First-principles data

Compound, Symmetry, System, Theory, Theoretical energy gap [eV]
orthorhombic In5NP3As, Imm2, uniaxially strained by -2% along [100], HISS+SOC, 0.76
orthorhombic InAl2As3, Imm2, "(001) plane strained biaxially by -3.6%, remaining dimensions unchanged", AK13, 2.39
Sn8GeSi, I-4, -, MS-B86bl, 0.00
monoclinic CdN6, C2, uniaxially strained by -1.2% along [100], DFT-HSE06, 3.48